Calculated properties

platinum cobalt oxide (CoPtO2) [R-3m]; r²SCAN (remark: not checked against measurements); Co d-orbital share of the PDOS at E_F: 3 %; Pt s-orbital share of the PDOS at E_F: 11 %; PDOS_Pt-p(E_F)/ΣPDOS(E_F): 3 %; Pt d-orbital share of the PDOS at E_F: 78 %; PDOS_O-p(E_F)/ΣPDOS(E_F): 4 %